Computed values

Calculations on Th2SiGeO8 (space group I-4m2) with revTPSS yield an E_mix (ref. ThGeO₄ and ThSiO₄, both I41/amd) of 4.857 meV atom⁻¹.